Simulation summary

| Compound | Space group | Method | Density of states within about 0.4 eV of the Fermi level [states/eV per atom] |
|---|---|---|---|
| BaY2S3 | P-3m1, trigonal | r2SCAN+SOC | 0.371 |